Simulation summary

compound & space group & case & expt. & theory & remark & result \\
\hline
Ca₄PSbO & I4mm, #107 & -0.8% biaxial strain in the (001) plane & - & DFT-PBEsol & - & volume 23.0 Å³ per atom \\
AlB5As6 & P-62m & - & - & rVV10 & - & volume 20.6 Å³ per atom \\
pyrite-type ZnSe2 & Pa-3 & -3% uniaxial strain along [110] & - & PET-OMat-S (machine-learned potential) & - & energy relative to the unstrained cell 4.354 meV/atom; uniaxial stress, positive in tension -2.224 GPa \\
δ2-MoN & - & - & MoN (phase not stated): formation enthalpy -70 kJ/mol & DFT (LDA) & doubtful: it includes the strain energy of another functional's geometry & formation energy -0.84 eV per atom \\